Computed values

With r2SCAN+D3(BJ), we obtain for SnTeSe4 (C2/m, monoclinic) a reciprocal of the direction-averaged inverse hole effective mass of 0.423 m_e.
With LDA+U, we obtain for Mg6GeO8 (Fm-3m, cubic) (remark: doubtful) a reciprocal of the direction-averaged inverse hole effective mass of 1.146 m_e.
Calculations on Cd2ZnSe2Te (P3m1, trigonal) with r2SCAN yield a reciprocal of the direction-averaged inverse hole effective mass of 0.238 m_e.
Calculations on ordered PbS0.25Se0.25Te0.5 (R-3m, rhombohedral) with PBEsol (remark: doubtful) yield a reciprocal of the direction-averaged inverse hole effective mass of 0.105 m_e.
Calculations on Rb2TeCl6 (I4/m) with r2SCAN (remark: doubtful) yield a reciprocal of the direction-averaged inverse hole effective mass of 2.014 m_e.
With LDA, we obtain for CsInBr2 (R-3m, rhombohedral) (remark: doubtful) a reciprocal of the direction-averaged inverse hole effective mass of 1.449 m_e.
With LDA, we obtain for Pb2MgSSe2 (Imm2) a reciprocal of the direction-averaged inverse hole effective mass of 0.186 m_e.
With PBEsol, we obtain for SrThF6 (Fm-3m, cubic) (remark: doubtful) a reciprocal of the direction-averaged inverse hole effective mass of 1.825 m_e.
Calculations on Ba3Y4O9 (R-3, rhombohedral) with r2SCAN+rVV10 yield a reciprocal of the direction-averaged inverse hole effective mass of 1.278 m_e.
Calculations on TeSeO6 (Pnn2, orthorhombic) with r2SCAN yield a reciprocal of the direction-averaged inverse hole effective mass of 2.310 m_e, an ω_max(Γ) of the simulation cell of 787.9 cm-1 and a ΔH_mix relative to TeO3 (Pnna) and SeO3 (Pnna) of 6.094 meV/atom.
With PBEsol, we obtain for LiAgMoO4 (I-4) (remark: doubtful) a reciprocal of the direction-averaged inverse hole effective mass of 8.996 m_e.
Calculations on Ba2CuO2F (R-3m, rhombohedral) with PBEsol (remark: doubtful) yield a reciprocal of the direction-averaged inverse hole effective mass of 5.040 m_e.